First-principles data

Pd2Si (Fm-3m), (311) surface, 11.9 Å film by DFT-LDA (remark: doubtful: it includes the strain energy of another functional's geometry) => specific surface energy 1.87 J m-2
In₅N₂As₂Sb (010) (Cm), 4.0 Å slab by r2SCAN meta-GGA => specific surface energy 0.39 J m-2
BaGa2Ge2 (Cmcm), (110) surface, 12.2 Å film by r2SCAN meta-GGA => specific surface energy 0.82 J m-2
UFeSi (010) (Pnma), 5.8 Å slab by GGA-PBEsol => specific surface energy 2.12 J m-2
CdIn₄Sb₄S (112̄0) (R3m), 9.1 Å slab by SevenNet-0 (machine-learned potential) => specific surface energy 0.27 J m-2
SrCa₂MgAu₄ (101̄0) (R3̄m), 4.3 Å slab by r2SCAN meta-GGA => specific surface energy 0.72 J m-2
MnFe2Co3 (P4/mmm), (101) surface, 10.7 Å film by r2SCAN meta-GGA => specific surface energy 2.79 J m-2
TiMn₂Pt₃ (010) (Cmmm), 5.9 Å slab by SevenNet-0 (machine-learned potential) (remark: not the ground state) => specific surface energy 1.44 J m-2
ScV2B6 (P6/mmm), (10-10) surface, 13.6 Å film by HSE06 hybrid DFT (remark: doubtful: it includes the strain energy of another functional's geometry) => specific surface energy 4.17 J m-2
L21 ScNi₂Ga (110), 10.5 Å slab by DFT-LDA (remark: doubtful: it includes the strain energy of another functional's geometry) => specific surface energy 1.70 J m-2
Cs₂MgBr₄ (100) (I4/mmm), 10.7 Å slab by PET-MAD-S 1.6 (machine-learned potential) => specific surface energy 0.19 J m-2
BaAg2GeS4 (I222), (010) surface, 10.3 Å film by r2SCAN meta-GGA => specific surface energy 0.33 J m-2